H/Si(100)-(2×1) with one H at each end of every dimer, reaction Si-H* + Al(acac)3 → Si-Al(acac)2* + Hacac (ligand exchange on a hydrogen-ended surface), in-plane supercell area of 1.18 nm²; RPBE//r²SCAN+rVV10 (remark: not checked against measurements; includes a rearrangement after desorption); E_des of the gas-phase product -1.36 eV
amorphous SiO2 slab with an areal density of 4.1 OH per nm², etch step (*O)2Si(OH)2 + HF(g) + HF(g) → (*O)SiF(OH)2 + *OH + HF(g) (HF breaking the Si-O back bond, with a second HF as the proton's relay), one Si at the site coordinated before the step to O at 1.60, 1.63, 1.64 and 1.64 Å, 1.45 nm² simulation cell; HSE06-D3(BJ)//r²SCAN+rVV10 (remark: not checked against measurements; a better way to the gas may need less; one patch of a glass that a learned potential made; one site of one small amorphous model; the surface is metastable, as it has a lower form); desorption energy of the volatile product 0.23 eV